DFT results

PET-OMat-S (machine-learned potential) run on B3AlN2P2 (P3m1, #156) finished: softest optical mode frequency at q = 0 (negative if unstable) = 115.7 cm⁻¹
r2SCAN+D3(BJ) run on gold indium fluoride (AuInF4) (Cmmm, #65) finished: density ρ = 6.408 g/cm^3, nearest-neighbor distance averaged over all atoms = 2.128 angstrom, lattice parameter along the a axis = 7.642 angstrom, lattice parameter c = 3.288 angstrom, average nearest-neighbor distance at the 6-coordinate In site = 2.090 angstrom
MACE-MPA-0 (machine-learned potential) run on CuCr2S2Te2 (Cm, #8), (100)-plane biaxial strain: -2.25% finished: V/N = 20.5 Å^3/atom
LAK run on hafnium titanium oxide (Hf3TiO8) (I-42m, #121) finished: computed min. direct gap = 3.994 eV